DFT results

When Ir3Si2 in P-3m1 is calculated with LDA, the net magnetic moment is 0.0 μB per atom.

When the (131) surface of Nb4GaC2 in Cmcm is calculated with r2SCAN, the surface energy is 2.4 J/m².

When Ca5Mg in P-62m is calculated with r2SCAN, the volume is 39 Å³ per atom.

We ran r²SCAN+U+rVV10 on hexagonal RhAgO₂ in P6₃/mmc and found that its shear modulus is 37 GPa and its Young's modulus is 105 GPa.

When Mg4ZnO5 in I4/m is calculated with G0W0@r²SCAN, before the exciton, the theoretical band gap by G0W0, before the exciton is 6.30 eV.

When tetragonal NiBiO₄ in I4₁md is calculated with r²SCAN+U+rVV10, the volume is 12 Å³ per atom.

When orthorhombic Sr₂GeO₄ in Pna2₁ is calculated with r2SCAN, the volume is 15 Å³ per atom.

When trigonal NbSeS in P3̄m1 is calculated with r²SCAN+D4, the bulk modulus is 44 GPa.

When monoclinic SnTi₇Mg₁₆O₃₂ in C2 is calculated with r²SCANh, the net magnetic moment is 0.0 μB per atom.

When rhombohedral ordered HgTe₀.₂Se₀.₈ in R3m is calculated with r²SCAN+rVV10, the formation energy is -0.2 eV per atom.

When cubic Ge₇CF₃₂ in I4̄3m is calculated with r2SCAN, the density is 2.97 g/cm³, the energy above competing phases is 4 meV/atom and the cohesive energy is 3.98 eV/atom.

We ran r²SCANh on Cd12Zn3GeS16 in I-43m and found that its volume is 24 Å³ per atom.

We ran HSE06 on monoclinic Ti₂Si₂O₇ in C2/m and found that its formation energy is -3.0 eV per atom.

We ran r²SCAN+rVV10 on monoclinic Ga₂Te₃ in Cc (remark: another defect is cheaper) and found that its energy of the cheapest swap of two unlike atoms is 2.41 eV.

We ran LDA on CdAlAsSe in R3m and found that its theoretical least direct gap is 1.04 eV and its theoretical band gap with spin-orbit coupling is 0.93 eV.

We ran r2SCAN on trigonal In₄Zr₈N₅ in P3m1 (spin-unpolarized) and found that its formation energy is -1.2 eV per atom.

We ran HSE06 on monoclinic Sr₅Si₂N₆ in C2/c and found that its formation energy is -1.0 eV per atom.

When cubic WTb₁₆P₁₅ in Im3̄m is calculated with PBEsol, the volume is 22 Å³ per atom.

When orthorhombic Bi₂SiO₅ in Cmc2₁ (wavelength: 589) is calculated with HSE06 with independent particles, at 589 nm, the refractive index at 589 nm, if that lies below the direct gap, on HSE06's bands is 2.12 and the birefringence at 589 nm, if that lies below the direct gap, on HSE06's bands is 0.070.

We ran the study of a defect in DD-RSH-CAM (in r²SCAN's lattice) on magnesium incorporated on the aluminum sublattice in orthorhombic HfAl₂O₅ in Cmcm and found that its defect's donor level by DD-RSH-CAM, below the conduction-band bottom is 6.16 eV, its defect's acceptor level by DD-RSH-CAM, above the valence-band top is 2.48 eV and its defect's deepest level by DD-RSH-CAM, from the nearer band edge is 2.48 eV.

When trigonal Bi₂Pb₅Se₈ in P3̄m1 is calculated with r²SCAN+rVV10, the net magnetic moment is 0.0 μB per atom.

We ran r²SCAN+rVV10 on a neutral In vacancy in InTaS2 in P-6m2 and found that its change of the net moment by a vacancy is 0.00 μB.

We ran r²SCAN+U on the (11-20) surface of La3MoO6 in R-3 (remark: may be polar) and found that its surface energy is 1.1 J/m².

When the (111) surface of Y3MgO in Pm-3m is calculated with r2SCAN, the surface energy is 1.1 J/m².

When hexagonal GaBiO₂ in P6₃/mmc is calculated with r2SCAN, the density is 8.91 g/cm³, the energy above competing phases is 211 meV/atom, the cohesive energy is 4.07 eV/atom and the states at Fermi level is 0.13 per eV per atom.

When tetragonal Al₆NiLa in P4/mmm (ion: Al, by: vacancy, directions: 1) is calculated with r²SCAN (on a learned potential's structures, which DFT didn't relax again where its forces were small, with any size correction from that potential's own relaxations), the migration barrier for Al by vacancies along the easiest path is 0.82 eV.

When cubic HfK₂F₆ in Fm3̄m is calculated with G0W0@r²SCAN, the theoretical excess of the least direct gap over the band gap by G0W0, before the exciton is 0.00 eV.

We ran r2SCAN on triclinic Dy₆Pr₁₇SbO₃₆ in P1 and found that its density is 6.62 g/cm³ and its energy above competing phases is 25 meV/atom.

We ran r²SCAN0 on triclinic Bi₈CuAl₇B₁₆O₄₈ in P1 and found that its formation energy is -2.4 eV per atom.

When MnP-type RuP is calculated with r2SCAN, the density is 8.13 g/cm³, the energy above competing phases is -25 meV/atom, the cohesive energy is 5.47 eV/atom and the states at Fermi level is 0.19 per eV per atom. Experiment gives RuP (Pnma) a density of 8.194 g/cm³ (x-ray).

We ran PBEsol on CaMgSb in P4/nmm and found that its density is 3.92 g/cm³, its energy above competing phases is 138 meV/atom and its states at Fermi level is 0.77 per eV per atom.

We ran r²SCAN+rVV10 on ZrNb3C4 in R-3m and found that its net magnetic moment is 0.0 μB per atom.